When cesium lithium sulfide (CsLiS) (space group No. 129) is calculated with DFT-LDA, the calculated energy gap is 2.52 eV. When barium oxide (BaO3) (space group No. 41) is calculated with HSE, the calculated energy gap is 4.30 eV. When ordered Mg0.5Zn0.5Te (space group No. 122) (under biaxial strain of -0.5% in the (110) plane) is calculated with mBJ, the calculated energy gap is 2.89 eV. We ran HSE on B3N2P (space group No. 119) (at 5 GPa) and found that its calculated energy gap is 2.37 eV.